{"compound": "clean anatase TiO2(101) surface", "system": "ordered monolayer of the thiol C11H24OS (R-SH → RS* + H*, R = 11-hydroxyundecyl, H* on a surface anion)", "method": "optB88-vdW on rev-vdW-DF2 geometries", "remark": "this kind of calculation missed its lab check; at one density or more, protons moved, so the layer isn't quite the equation's product", "energetically most favorable coverage on a per-molecule basis (out of 2.58, 3.45 and 5.17) [molecules/nm²]": 2.58}
{"compound": "pristine m-HfO2(001)", "system": "ordered monolayer of the thiol C4H10S (R-SH → RS* + H*, R = butyl, H* on a surface anion)", "method": "rev-vdW-DF2", "remark": "this kind of calculation missed its lab check", "packing density with the lower energy per molecule (2.53 vs. 3.79) [molecules/nm²]": 2.53}
{"compound": "bare Co(0001)", "system": "ordered monolayer of the thiol C4H10S (R-SH → RS* + ½ H2, R = butyl)", "method": "optB88-vdW on rev-vdW-DF2 geometries", "remark": "this kind of calculation missed its lab check", "energetically most favorable coverage on a per-molecule basis (out of 3.81, 4.76 and 5.44) [molecules/nm²]": 5.44}
{"compound": "bare Cu(100)", "system": "ordered monolayer of the phosphonic acid C11H25O3P (R-PO(OH)2 → RPO3H* + ½ H2, R = undecyl)", "method": "BEEF-vdW on rev-vdW-DF2 geometries", "remark": "this kind of calculation missed its lab check; at one density or more, a proton has passed between the heads, so the equation gives their average form", "energetically most favorable coverage on a per-molecule basis (out of 3.94, 4.51 and 5.26) [molecules/nm²]": 4.51}
{"compound": "clean ruthenium (0001) surface", "system": "ordered monolayer of the thiol C11H24OS (R-SH → RS* + ½ H2, R = 11-hydroxyundecyl)", "method": "rev-vdW-DF2", "remark": "this kind of calculation missed its lab check", "energetically most favorable coverage on a per-molecule basis (out of 3.97, 4.54 and 5.29) [molecules/nm²]": 4.54}